Calculated properties

Compound  Space group  Method  Result
FeGa8Sc2  P4/mmm, no. 123  r2SCAN  average Bader volume of Sc 11.2 Å^3; average Bader volume of Fe 13.2 Å^3; average Bader volume of Ga 18.1 Å^3
C10H10F6N2Ti  Ibam, no. 72  r²SCAN+rVV10  average electron effective mass 8.20 m₀
MgRhZn  Imma, no. 74  r2SCAN  shear modulus μ 57.1 GPa; E 148 GPa; transverse contraction ratio 0.30; density ρ 6.84 g/cm³; bulk modulus B 121 GPa; universal anisotropy factor A_U 0.34
Sr4Pd  Pm-3m  r2SCAN  Sr 4d projected DOS at the Fermi level (states/eV per Sr atom) 0.66; Pd 4d projected DOS at the Fermi level (states/eV per Pd atom) 0.046
HfInRu2  P4/mmm, no. 123  r2SCAN  plasma frequency 4.42 eV; rms Fermi velocity ⟨v_F²⟩^(1/2) 4.78 ×10⁵ m/s; product of electrical resistivity ρ and carrier mean free path λ 13.4 ×10⁻¹⁶ Ω m²; ω_p,min 3.69 eV; ħω_p (max) 4.74 eV; ρλ along the most favorable axis 12.9 ×10⁻¹⁶ Ω m²
BiIn2Pd2  P4/mbm, no. 127  r2SCAN  number of electrons in occupied 6s states per Bi atom 1.8; centre of gravity of the occupied Bi 6s states with respect to the Fermi energy -10.61 eV; number of electrons in occupied 6p states per Bi atom 2.9; centre of gravity of the occupied Bi 6p states with respect to the Fermi energy -3.37 eV
C2H7BF4N4O  P21/c, no. 14  r²SCAN+rVV10  m*_h,∥c 9.7 m₀; hole effective mass along [010] 45 m₀
C11H13CuN5O4  P-1, no. 2  r²SCAN+rVV10  m*_DOS (electrons) 15 m₀; effective conduction band density of states (300 K) 1.4e+21 cm^-3; energy of the next same-spin conduction band above the lowest conduction band 1.82 eV; hole density-of-states effective mass 17 m₀; valence-band effective DOS at room temperature 1.8e+21 cm^-3; energy offset ΔE to the next same-spin valence band 0.03 eV